DFT results

r2SCAN gives the Y2Co2Al (013) surface (Immm) an electron work function of 3.5 eV. r2SCAN gives the (010) surface of Er3Fe2Si3 (Cmcm) an electron work function of 3.0 eV. r2SCAN predicts that the Zr2ReIn (100) surface (Fm-3m) has an electron work function of 3.5 eV. r2SCAN predicts that the Zr2Ga (211) surface (I4/mcm) has an electron work function of 4.0 eV. r2SCAN gives the (001) surface of Fe2NiB (Pnma) an electron work function of 4.8 eV. r2SCAN predicts that the (20-21) surface of LaIr3Ge2 (P6/mmm) has an electron work function of 4.1 eV. r2SCAN gives the Y3GeSe2 (103) surface (Immm) an electron work function of 3.0 eV. r2SCAN predicts that the (20-1) surface of Sc2CoGe2 (C2/m) has an electron work function of 3.3 eV. r2SCAN gives the Gd3Ni7B2 (10-10) surface (P6_3/mmc) an electron work function of 3.3 eV. r2SCAN gives the Fe6CoGe (01-18) surface (R-3m) an electron work function of 4.7 eV. r2SCAN predicts that the Zr5CuSn3 (10-12) surface (P6_3/mcm) has an electron work function of 4.0 eV. r2SCAN gives the ZrTi2N3 (103) surface (Immm) an electron work function of 2.4 eV. r2SCAN gives the B2 TiZn (310) surface (Pm-3m) an electron work function of 3.9 eV. r2SCAN predicts that the C15 RbBi2 (331) surface has an electron work function of 2.9 eV. r2SCAN gives the Zr2Nb2C3 (31-1) surface (C2/m) an electron work function of 3.8 eV. r2SCAN gives the Mn6Fe7 (10-14) surface (R-3m) an electron work function of 4.1 eV.